## In2Pt3 in Pmma, neutral V_Pt defect, Pt-rich
r²SCAN results
energy of formation: 0.3 eV

## Al12Cd4BaTeSe8S12 in Fmm2, neutral V_Cd defect, Cd-rich
r²SCAN results
energy of formation: 0.4 eV

## tetragonal zircon bismuth vanadate, neutral Vac_V defect, V-rich
r²SCAN results
energy of formation: 11.7 eV

## Zr2ON2 in Ibca, neutral N vacancy, N-rich
r²SCAN results
energy of formation: 3.9 eV

## W8Sn2Se13S16 in P-1, neutral V_W defect, W-rich
r²SCAN+rVV10 results
energy of formation: 6.7 eV

## HgRaTe2 in I4/mcm, neutral V_Hg defect, Hg-rich
r²SCAN+rVV10 results
energy of formation: 2.0 eV

## GeSi35C36 in P3m1, neutral V_Si defect, Si-rich
r²SCAN results
energy of formation: 4.8 eV

## Cd2Ca2P2Se in R-3m, neutral V_Se defect, Se-rich
r²SCAN results
energy of formation: 5.1 eV

## Co4Ca7Na5N12 in C2, neutral V_N defect, N-rich
r²SCAN results
energy of formation: 0.6 eV

## Sr6GeAsN2 in Pmn21, neutral N vacancy, N-rich
r²SCAN results
energy of formation: 0.1 eV

## Hf29MnN40 in C2/m, neutral V_N defect, N-rich
r²SCAN results
energy of formation: 1.4 eV

## FeNi19O20 in P-1, neutral V_Ni defect, Ni-rich
r²SCAN+U results
energy of formation: 0.7 eV

## Al2BeSiN4 in C2221, neutral V_N defect, N-rich
r²SCAN results
energy of formation: 6.0 eV

## NbPdTe5 in Pnma, neutral Nb vacancy, Nb-rich
r²SCAN+rVV10 results
energy of formation: 4.1 eV

## Ti8In3O17 in C2/m, neutral V_O defect, O-rich
r²SCAN results
energy of formation: 5.0 eV

## RuCoSi2 in P21, neutral V_Co defect, Co-rich
r²SCAN results
energy of formation: 1.2 eV

## InLaS2 in P63/mmc, neutral V_S defect, S-rich
r²SCAN+rVV10 results
energy of formation: 4.3 eV

## AlVO4 in Cmcm, neutral O vacancy, O-rich
r²SCAN+rVV10 results
energy of formation: 5.1 eV

## Cd4TeSeS2 in I-42m, neutral Cd vacancy, Cd-rich
r²SCAN+rVV10 results
energy of formation: 3.3 eV

## vanadium pentoxide in P4/n, neutral Vac_O defect, O-rich
r²SCAN+U results
energy of formation: 2.1 eV

## Zr4Ca3NaN8 in R-3m, neutral V_N defect, N-rich
r²SCAN results
energy of formation: -0.7 eV

## BiLiTeSe in R3m, neutral V_Bi defect, Bi-rich
r²SCAN+rVV10 results
energy of formation: 2.8 eV

## Ta2MnCu3K6Se4S8 in Fddd, neutral V_Cu defect, Cu-rich
r²SCAN results
energy of formation: 1.7 eV

## Zr4Bi4Ba3K5O24 in P-43m, neutral V_O defect, O-rich
r²SCAN results
energy of formation: 0.1 eV